When initially bare amorphous Al2O3, after replacing 5.4 O per nm² by 2 F each (1.11 nm² cell) is calculated with r2SCAN+rVV10 (remark: a rebuilt layer, which a real surface needn't reach; one patch of a glass that a learned potential made; the slab may be too thin), the vacuum level shift relative to the unmodified surface, referenced to the electrostatic potential deep in the slab is 1.69 eV.
We ran r2SCAN on a near-interface oxygen vacancy in the Al2O3/In-terminated InP(001) stack (5.8 Å into the amorphous Al2O3 from interface 1, the upper cation-terminated (001) face of InP against Al2O3, total charge +1, reaction: H in the O vacancy → the vacancy + H on a nearby anion) (remark: one path at one site in one model; not checked against measurements) and found that its forward activation energy is 2.37 eV.
We ran r2SCAN+rVV10 with HSE06 band edges on Au_Al in In3AlAs4 in P-43m, cubic (alloy with ordered site occupancies) (remark: a lower state may be missing; unreliable, as a larger cell changes the relaxation energy greatly) and found that its reorganization energy for hole capture by the q = -1 defect is 0.11 eV.
When Te_As-B_Ga in ZB GaAs (charge +1, atom: Te with 1 B at 2.39 Å and 3 Ga at 2.72 Å, part of the defect) is calculated with PBEsol ΔSCF on r2SCAN geometries (remark: such values missed their lab check, which had only other elements; one k-point can split like atoms by about 0.3 eV), the Te 3d XPS chemical shift vs. Te on the As site (q = +1) is 0.18 eV.
When YCoSi2 in Cmcm (averaged over orientations, single crystal with fully diffuse surfaces) is calculated with PBEsol + a Boltzmann size-effect model (remark: not checked against measurements; its bulk resistivity comes from a calculation that missed its lab check), the ρ(295 K) of a square wire, w = h = 5 nm is 72.2 uOhm cm, the ρ(295 K) of a square wire, w = h = 10 nm is 53.2 uOhm cm, the ρ(295 K) of a square wire, w = h = 20 nm is 43.9 uOhm cm and the ρ(295 K) of a square wire, w = h = 50 nm is 38.7 uOhm cm.
When the reconstructed fluorinated wurtzite ZnO(10-10) surface bearing F, after adsorption of 0.7 HF molecules per nm² (cell area 1.34 nm²) is calculated with rev-vdW-DF2//r2SCAN+rVV10 (remark: a rebuilt layer, which a real surface needn't reach), the vacuum level shift relative to the unmodified surface, referenced to the electrostatic potential deep in the slab is -0.03 eV.
When Cd diffusion via vacancies in Ti2N in P4_2/mnm, tetragonal (Ti-substitutional, in a pair with V_Ti, rich limits at Δμ_i = 0 or zero vacancy formation energy, whichever is reached first, without other compounds) is calculated with r2SCAN (remark: this method missed its lab check; diffusion in real samples may be far faster), the activation energy of diffusion with equilibrium vacancies, Ti-rich is 5.20 eV and the activation energy of diffusion with equilibrium vacancies, N-rich is 3.00 eV.
We ran DD-PBE0 on HSE06 geometries on Ir_Hf in monoclinic HfO2 in P2_1/c, monoclinic (charge 0, spin 1/2, about C1 symmetry, nucleus: O with 1 Ir at 2.13 Å and 3 Hf at 2.17 to 2.32 Å, 2.13 Å from the atom with the most spin) and found that its isotropic ¹⁷O hyperfine constant A_iso is -6.14 MHz, its anisotropic ¹⁷O hyperfine coupling constant b (A∥ = a + 2b) is -3.43 MHz, its ¹⁷O quadrupole coupling constant is -4.18 MHz and its N↑ − N↓ in the atom's Voronoi cell is 0.018 electrons.
When F on O's site next to Ti on Hf's site in HfSiO4 in I41/amd (in its lowest form at each charge) is calculated with r2SCAN (remark: not checked against measurements), the Ω_rel at q = 0 is -0.8 Å3.
We ran LAK on r2SCAN geometries on an In atom (bonded to 6 O at 2.12 to 2.36 Å) (the lower in coupling of 2 such) in amorphous In-Ga oxide (In:Ga = 3:1) (defect-free, quenched sample 6) (remark: such values missed their lab check, which had only other elements; a learned potential made the glass) and found that its ¹¹⁵In quadrupolar coupling constant C_Q is -150 MHz.
When the reaction Al-O + H2S → Al-SH + H-O of one molecule with one Al-O bond in a-LaAlO3 (one representative site: d(Al–O) = 1.72 Å, attacked Al neighbors 4 O, leaving O neighbors 1 Al + 2 La, ∠Al–O–X = 127°, 127° from this bond) is calculated with r2SCAN+rVV10 (remark: this method missed its lab check on reaction energies; a learned potential made the glass; other bonds change too; the search is unsure in glasses with a metal; the molecule falls apart with no barrier; the attacked bond doesn't fully break; includes a lasting rearrangement of the glass), the ΔG of reaction at 25 °C, 1 bar per gas is 1.97 eV, the ΔG of reaction at 400 °C, 1 bar per gas is 2.66 eV and the ΔG of reaction at 900 °C, 1 bar per gas is 3.53 eV.
We ran r2SCAN on an O atom (bonded to 2 In and 2 Zn; 3.40 Å from the defect) at an O vacancy (charge +2; the missing O was bonded to 1 In and 3 Zn; nearest metals Zn at 2.2 Å, In at 2.3 Å, Zn at 2.3 Å, Zn at 2.9 Å and Zn at 3.7 Å) in amorphous In-Ga-Zn oxide (In:Ga:Zn = 5:1:6) (remark: not checked against measurements; a learned potential made the glass; includes a lasting rearrangement of the glass; without the cell's charged background, about 0.2 eV higher per unit of positive charge; with the core hole its sign may differ) and found that its O 1s binding energy shift in the initial-state approximation, relative to the O mean in the pristine film is 0.60 eV and its O 1s binding energy shift without final-state effects, relative to the same atom in the absence of the defect is 0.13 eV.
When gaseous GeH3Br (name: bromogermane) is calculated with binary-encounter-Bethe (BEB) theory on G0W0 levels//ωB97X-D3(BJ) (remark: this method missed its lab check), the total electron ionization (EI) cross-section maximum is 9.15 Å².
We ran r2SCAN+rVV10 on the band of the symmetric C-H stretch of CH3 bonded to Si (2 modes per cell) at the reacting site after the step O-H* + SiMe3(OEt) → O-SiMe2(OEt)* + CH4 on α-cristobalite SiO2(101) with 4.9 single silanols per nm² (1.6 nm² cell) (remark: the product may have lower forms) and found that its average bond length for the stretching mode is 1.094 Å and its interatomic force constant along the bond axis, from the Cartesian Hessian is 30.1 eV/Å².
When cyclo[CH2CH2CH2CH2CH2]* on Mo/Si-terminated MoSi2 (110) (tetragonal phase) is calculated with detailed balance with unit sticking on optB88-vdW//rev-vdW-DF2 (remark: the same calculation in rev-vdW-DF2 missed its lab check on binding energies), the log₁₀ of the desorption rate coefficient in s⁻¹ at 200 °C is 9.0, the log₁₀ of the desorption rate coefficient in s⁻¹ at 300 °C is 10.2 and the log₁₀ of the desorption rate coefficient in s⁻¹ at 400 °C is 11.0.
We ran rev-vdW-DF2 on C_Se + V_Se (same atomic plane) in a free-standing 2H-MoSe2 ML (remark: not checked against measurements) and found that its E_b (energy cost of separating the pair) for neutral pair from neutral constituents is -0.02 eV.
When the recoil ejection of H from the surface of AlN(0001) with 3/4 ML NH2 and 1/4 ML NH3 on the Al top layer (1.00 nm² slab at 0 K, outermost H with 1 bond to substrate N, launched at 5.737 eV along the outward normal, single run) is calculated with r2SCAN molecular dynamics, the surface-normal KE of H (t = 1.71 fs) is 4.07 eV, the surface-normal KE of H (t = 3.93 fs) is 1.68 eV, the surface-normal KE of H (t = 7.95 fs) is 0.47 eV, the surface-normal KE of H (t = 14.23 fs) is 0.28 eV, the surface-normal KE of H (t = 21.11 fs) is 0.24 eV and the surface-normal KE of H (t = 28.25 fs) is 0.22 eV.
We ran r2SCAN+rVV10 on the ligand transfer F* + BCl3 → Cl* + BFCl2, which hands Cl to a top Ga atom (originally bonded to 3 F and 2 O) on fluorinated β-Ga2O3(010), with 11.6 F per nm² (1.37 nm² cell) (remark: this method missed its lab check on barriers; no saddle was found; the ligand ends on another atom; the surface is metastable, as it has a lower form) and found that its activation energy E_a, referenced to the adsorbed state is 0.63 eV.
When wurtzite ZnO with La on 4.17% of the cation sites and compensating vacancies on 2.08% of the cation sites (stress-free, one quasi-random Zn45La2O48 cell) is calculated with r2SCAN+rVV10, the average internal structural parameter u is 0.3784.
We ran r2SCAN+rVV10 on ZrO2:Nd (Pca2₁, 6.25% cation-site substitution, 1.56% of O sites vacant for charge balance) ((001)-oriented film at 0% epitaxial strain, biaxial, one Zr30Nd2O63 special quasirandom structure, uniform switching through the Pbcm phase, oxygen ions passing through the cation planes) and found that its mean anion displacement relative to the cations is 0.712 Å and its anion effective charge Z_eff averaged over its displacement is -2.02 e.
When the gas-phase reaction MoH2Cp2 + Si(NH2)4 → MoH2(NH2)Cp + Si(NH2)3(cyclo[CHCHCHCHCH]) (second reactant: a molecular model of an amino group; surface modeled: silicon nitride) is calculated with ωB97M-V//ωB97X-D3(BJ) (remark: not checked against measurements; the saddle lies below the separated products; another of the model's groups binds in the highest saddle, which may lie too low; a lower saddle may exist), the enthalpic barrier at 298 K from infinitely separated reactants along the singlet reaction path is 243.9 kJ mol⁻¹.
When the gas-phase ligand exchange ScCp2Cl + GeH4 → ScHCp2 + GeH3Cl is calculated with PBE0-D3(BJ)//ωB97X-D3(BJ) (remark: not checked against measurements), the enthalpy change of the reaction at 298 K is 150.7 kJ mol⁻¹.
We ran HSE06 on r2SCAN+rVV10 geometries on layered hexagonal (held flat) Al0.75Sc0.25N with O on 6.25% of the anion sites and compensating vacancies on 2.08% of the cation sites (clamped to the wurtzite phase's (0001) plane at -1% biaxial strain, one quasi-random Al35Sc12N45O3 cell) (remark: not checked against measurements) and found that its ΔE vs. wurtzite film is 351.8 meV per formula unit.
We ran harmonic transition-state theory on rev-vdW-DF2 on CH3OH* dissociation to CH3O* + H* on Cl/Ir(111) with 7.8 Cl atoms/nm² (A = 1.03 nm²) (remark: this method missed its lab check on clean surfaces' barriers; the layer rearranges into a higher form than its reference, and a lower one may exist; the search may have missed a lower arrangement of the layer) and found that its log10(k_f/s⁻¹) at 200 °C is -0.6, its log10(k_f/s⁻¹) at 300 °C is 1.8, its log10(k_f/s⁻¹) at 400 °C is 3.4, its log10 k_b (s⁻¹ per site, unit coverages) at 300 °C is 9.4 and its common logarithm of the reaction probability per surface collision from the gas phase at 300 °C, layer blocking not included is -10.8.
When Al(CH3)2Cl + Si2Cl6 → Al(SiCl3)(CH3)2 + SiCl4 (silylation, gas phase) is calculated with PBE0-D3(BJ)//ωB97X-D3(BJ) (remark: not checked against measurements), the enthalpic barrier at 298 K from infinitely separated reactants along the singlet reaction path is 127.4 kJ mol⁻¹.
When an N vacancy (charge -1; 3.4 Å into the GaN from the interface; nearest its centre are Ga at 1.8 Å, Ga at 1.9 Å and Ga at 1.9 Å) in a stack of SiO2 on GaN(1-100) is calculated with PBEsol on HSE06 geometries (remark: atoms' shifts narrowly missed their lab check; one small model of the interface), the initial-state shift in the 2p binding energy of one gallium atom caused by the defect centered 1.8 Å away is -0.30 eV, the initial-state contribution to the defect-induced Ga 2p binding-energy shift ΔE_B of an individual atom 1.9 Å from the defect center (algebraically lower of 2 distinct shifts at that distance) is -0.53 eV, the initial-state ΔBE(Ga 2p) due to the defect (avg. of 2 atoms, higher ΔBE of 2 site types 1.9 Å from defect center) is -0.43 eV, the initial-state shift in the 1s binding energy of one nitrogen atom caused by the defect centered 3.0 Å away is -0.26 eV, the defect-induced initial-state N 1s binding-energy shift averaged over 4 atoms 3.1 Å from the defect center is -0.28 eV and the initial-state shift in the 2p binding energy of one gallium atom caused by the defect centered 3.2 Å away is -0.44 eV.
We ran optB86b-vdW on r2SCAN geometries on interstitial Nb in TaC in Fm-3m (remark: not checked against measurements) and found that its heat of solution of Nb from bulk niobium is 11.63 eV.
When single-layer SnSe2 stacked on polar single-layer CuBiP2Se6 (√3×√3 on 1×1 cells, relative rotation 30°, lattice mismatch taken up by the polar layer, on switching its dipole from away from SnSe2 to toward it) is calculated with HSE06-D3(BJ) on r2SCAN+rVV10 geometries (remark: not checked against measurements), the change in electrostatic potential discontinuity (vacuum above the slab minus vacuum below it) is 0.528 V.
When an In atom (bonded to 5 O; 3.08 Å from the defect) at an O vacancy holding one H (charge -1; as H on metal; the missing O was bonded to 3 In; nearest metals In at 2.0 Å, In at 2.1 Å, In at 2.3 Å, In at 3.1 Å and In at 3.3 Å) in amorphous 4:1:1 indium-gallium-zinc oxide is calculated with r2SCAN (remark: not checked against measurements; a learned potential made the glass; metals trap two of the electrons, and in HSE06 such forms are almost never as stable as charge +1; includes a lasting rearrangement of the glass; without the cell's charged background, about 0.2 eV higher per unit of positive charge; with the core hole its sign may differ), the In 1s binding energy shift in the initial-state approximation, relative to the In mean in the pristine film is 0.33 eV and the In 1s binding energy shift without final-state effects, relative to the same atom in the absence of the defect is 0.00 eV.
We ran HSE06 on r2SCAN geometries on an In atom (bonded to 5 O; 3.56 Å from the defect) at an O vacancy (charge 0; the missing O was bonded to 4 Zn; nearest metals Zn at 1.6 Å, Zn at 1.9 Å, Zn at 1.9 Å, Zn at 3.0 Å and In at 3.6 Å) in amorphous In-Ga-Zn oxide (In:Ga:Zn = 1:1:4) (remark: such values missed their lab check, which had only other elements; a learned potential made the glass) and found that its ¹¹⁵In quadrupolar coupling constant C_Q is 186 MHz.
We ran r2SCAN on the Na interstitial at a 1SSF(4,2) on (0001) in SiC in P6_3mc, hexagonal (6H polytype, Zhdanov notation read towards the Si face, charge state +1) and found that its Bader atomic charge of Na, minimum-energy site close to the fault's middle is 0.75 e and its nearest-neighbor distance of Na on the lowest site near the fault's middle is 2.087 Å.
We ran RPBE//r2SCAN+rVV10 on the reaction N-WCl4* + N2H4 → N-WCl3(NHNH2)* + HCl (co-reactant's ligand exchange; following N-H* + WCl5 → N-WCl4* + HCl; the grafted W is bonded to one N of the surface; one surface proton has also moved) on β-Si3N4(0001) bearing 6.0 NH2 groups and 6.0 NH groups per nm² (surface supercell of 1.50 nm²) (remark: not checked against measurements) and found that its adsorption energy prior to reaction, negative for binding is -0.43 eV, its energy change on going from the separated reactants to the separated products is 0.73 eV, its reaction energy at the most stable site found, from separated reactants to separated products is 0.46 eV, its energy of the adsorbed products relative to the separated reactants, before desorption is 0.62 eV and its desorption energy of the gaseous product is 0.11 eV.